Computed values

compound & theory & result & observed \\
\hline
interface between Cu(001) and Mo2C(101) (ζ-Fe2N structure) & r2SCAN+rVV10 & ideal work of separation (W_sep) 3.28 J/m^2; work of adhesion Wad (at most 2γ_metal) 3.28 J/m^2; Young's contact angle 51.3 °; metal–substrate distance 1.54 angstrom & Cu on Mo2C: work of adhesion = 2.5 J/m² (1373 K, liquid metal, nonreactive, contact angle) \\
BiVO4(11-1) (C2/c) deposited on CsN3(100) (I4/mcm) & r2SCAN+rVV10 & separation work 0.566 J/m^2; closest atomic contact across the interface 2.58 angstrom; interface dipole (ID) 0.444 eV & - \\